First-principles data

Calculations on the (100) surface of α-MoSi2 [I4/mmm] (8.0 Å film) with AM05 yield a work function Φ of 4.75 eV. Experimentally, MoSi2 (I4/mmm) has a work function of 4.73 eV.
With GGA-PBEsol, we obtain for a slab cut parallel to the (100) plane of InBi (roughly 7 Å in thickness, outermost Bi sites occupied by Sb) a work function Φ of 4.17 eV.